TiNiCuSi₂ (I-4m2) was studied in PBEsol, where its N(E) within ~0.2 eV of EF equals 0.387 states/eV per atom, its G_VRH equals 68.54 GPa, its Hill-averaged Young's modulus equals 181.2 GPa, its elastic constant C11 equals 211.2 GPa, its elastic constant C12 equals 137.9 GPa and its elastic constant C13 equals 137.4 GPa.